Simulation summary

Task: estimate the RPBE//rev-vdW-DF2 result for the reaction AlHCl* → AlCl* + H* on Al-terminated Al3Ta(110) (remark: the top lies below the separated reactants or products).
Answer: activation barrier relative to the adsorbed reactant 0.59 eV

Q: What does optB88-vdW//PBE0-D3(BJ) give for the gas-phase reaction Sc(Me-amd)Cp2 → Sc(CH3)Cp2 + CH3NCNCH3 (Me-amd: N,N'-dimethylacetamidinate) (remark: the same calculation in ωB97M-V missed its lab check on main-group barriers; the saddle lies below the separated products; a bond opens before this saddle, over an unknown barrier)?
A: The activation enthalpy of an individual reaction step at 298 K is 216.5 kJ mol⁻¹.

Task: estimate the RPBE result for the coincidence interface of Pnma NiSi(010) with Ta-terminated WC-type TaN(0001) (matched at 5:19 surface cells, rotated by 7.4°, TaN strained by 3.5% and -3%) (remark: the same calculation in r2SCAN missed its lab check; an idealized interface; the partner is strained, as a thick film wouldn't be; a lower structure may exist).
Answer: W_adh 3.87 J/m^2 and work of separation for cleavage at the interface, each surface retaining its interfacial atoms 3.90 J/m^2

Task: estimate the r2SCAN + Boltzmann transport result for fcc Ir(111) with 7.8 C atoms per nm², deposited at random and annealed (mean of 2 samples, 102 Å² surface cell) (remark: this method missed its lab check).
Answer: diffuse scattering fraction 1 - p (0 for specular scattering) 0.819 and surface-scattering contribution to the resistivity–thickness product per surface, thick-film limit 4.80 μΩ cm nm

Task: estimate the HSE06 ΔSCF on r2SCAN geometries result for a Zn atom (neighbours O at 1.92, 1.96 and 2.01 Å; H at 1.74 Å; nearest metal In at 3.09 Å; 1.74 Å from the defect) at an O vacancy holding one H (charge +1; as H on metal; the missing O was bonded to 3 In and 1 Zn; nearest metals Zn at 1.9 Å, In at 2.0 Å, In at 2.4 Å, In at 2.4 Å and Ga at 3.5 Å) in InGaZnO4 in the amorphous phase (remark: not checked against measurements; a learned potential made the glass; without the cell's charged background, about 0.2 eV higher per unit of positive charge).
Answer: Zn 2p chemical shift in binding energy, referenced to the average of all Zn sites in the defect-free film 1.17 eV

Q: What does PBE0-D3(BJ) give for gaseous AsCl2I?
A: The dipole moment is 1.32 D, the highest occupied molecular orbital (HOMO) energy is -7.97 eV, the theoretical HOMO–LUMO gap is 5.43 eV, the zero-point correction is 8.6 kJ mol⁻¹, the standard-state entropy at 298 K is 355 J/(mol K) and the harmonic wavenumber of the strongest infrared band is 389 cm⁻¹.

Q: What does LAK on r2SCAN geometries give for an In atom (bonded to 6 O; to 4 O without the defect; 2.75 Å from the defect) at interstitial H (charge -1; as a hydroxyl; nearest metals In at 2.6 Å, In at 2.6 Å, In at 2.8 Å, In at 2.9 Å and In at 3.0 Å) in In2O3 in the amorphous phase (remark: such values missed their lab check, which had only other elements; a learned potential made the glass; it may ionize in a larger cell; metals trap two of the electrons, and in HSE06 such forms are almost never as stable as charge +1; includes a lasting rearrangement of the glass)?
A: The QCC C_Q for In-115 is -193 MHz.

Task: estimate the r2SCAN+rVV10 result for BuNH2 adsorbed on β-Si3N4(0001) with 6.0 F and 6.0 NH per nm² (non-dissociative adsorption, θ = 0.67 nm⁻²).
Answer: net QTAIM charge of the adsorbate 0.07 e and adsorption-induced vacuum level shift -0.40 eV

Task: estimate the transition-state theory on rev-vdW-DF2//r2SCAN+rVV10 result for the reaction Hf(NMe2)4 → C8H23HfN4* + H* (by C-H scission; Hf(NMe2)4 = tetrakis(dimethylamido)hafnium) at a full inhibitor layer of methanethiol (bound by MeSH → CH3S* + ½ H2; 6.1 per nm²) on bare Cu(111) (1.48 nm² cell, gas at 10 Pa) (remark: not checked against measurements; an unconfirmed saddle; the inhibitors move aside, over an unknown barrier; with estimated vibrations).
Answer: Arrhenius Ea of the reaction from the adsorbed state at 250 °C 1.95 eV, log10(k/s⁻¹) from the adsorbed state at 250 °C -8.9 and log10 of the fraction of impinging molecules that react at 250 °C -23.3

Q: What does DFT-PBEsol give for polar orthorhombic (Pca21) Hf0.5Zr0.5O2 with Si on 6.25% of the cation sites ((111) film at -2% biaxial strain, one quasi-random Hf15Zr15Si2O64 cell, single domain, axis 1 the long one and 3 along the polarization as counted from fluorite) (remark: not checked against measurements)?
A: The effective d33 of a film clamped by its substrate, along the film normal is -11.58 pm/V.

Task: estimate the rev-vdW-DF2 result for the reaction Co(iPr-amd)2* → Co(CH3CH(CH2)NC(CH3)NCH(CH3)CH3)(iPr-amd)* + H* on Co(0001) (iPr-amd: N,N'-diisopropylacetamidinate) (remark: this method missed its lab check).
Answer: activation barrier relative to the adsorbed reactant 0.87 eV and apparent activation barrier, referenced to the gas-phase reactant -2.16 eV

Task: estimate the DFT-PBEsol result for tin-doped Hf0.5Zr0.5O2, antipolar orthorhombic phase (Pbca), dopant concentration 12.5% of cation sites (fully relaxed, single Hf14Zr14Sn4O64 SQS) (remark: not checked against measurements).
Answer: energy relative to the polar orthorhombic Pca2_1 phase -10.6 meV per formula unit